Calculated properties

isotropic Eliashberg theory in PBEsol gives RaAcPtAu₃ (space group P3m1) a T_c (isotropic Migdal–Eliashberg) of 0.1 K.
isotropic Eliashberg theory in r2SCAN gives ThTc2Si2 (space group I4/mmm) a T_c (isotropic Migdal–Eliashberg) of 4.5 K.
isotropic Eliashberg theory in PBEsol gives Zr₂Sb (space group I4/mmm) a T_c (isotropic Migdal–Eliashberg) of 1.6 K.
Experiment gives OsBe2 (P63/mmc) a superconducting temperature of 3.07 K. isotropic Eliashberg theory in PBEsol predicts that OsBe₂ (space group Fd-3m) has a T_c (isotropic Migdal–Eliashberg) of 1.8 K.
isotropic Eliashberg theory in PBEsol gives CaYIr₄ (space group F-43m) a T_c (isotropic Migdal–Eliashberg) of 10.7 K.
isotropic Eliashberg theory in PBEsol predicts that SnP₃ (tin triphosphide) (space group R-3m) has a T_c (isotropic Migdal–Eliashberg) of 0.4 K.
isotropic Eliashberg theory in PBEsol gives Lu₂ScIr₃ (space group P-3m1) a T_c (isotropic Migdal–Eliashberg) of 0.0 K.
isotropic Eliashberg theory in PBEsol gives LiSc₂Tc (space group Fm-3m) a T_c (isotropic Migdal–Eliashberg) of 0.0 K.
isotropic Eliashberg theory in PBEsol gives LuBC (space group Cmcm) a T_c (isotropic Migdal–Eliashberg) of 0.0 K.
isotropic Eliashberg theory in PBEsol predicts that NaCaAg2Te4 (space group I4mm) has a T_c (isotropic Migdal–Eliashberg) of 0.0 K.
isotropic Eliashberg theory in PBEsol predicts that LaBi (lanthanum monobismuthide) (space group Fm-3m) has a T_c (isotropic Migdal–Eliashberg) of 0.0 K.
isotropic Eliashberg theory in PBEsol predicts that TiPd₃Zn₂H (space group P4/mmm) has a T_c (isotropic Migdal–Eliashberg) of 0.1 K.
isotropic Eliashberg theory in PBEsol predicts that Nb₂ReOs (space group Fm-3m) has a T_c (isotropic Migdal–Eliashberg) of 10.5 K.
isotropic Eliashberg theory in r2SCAN predicts that Nb₄CoBe (space group P4/mcc) has a T_c (isotropic Migdal–Eliashberg) of 11.1 K.
isotropic Eliashberg theory in PBEsol gives ScBC (space group P-6m2) a T_c (isotropic Migdal–Eliashberg) of 0.0 K.
isotropic Eliashberg theory in PBEsol gives Zr₆CO₂ (space group P-31m) a T_c (isotropic Migdal–Eliashberg) of 13.7 K.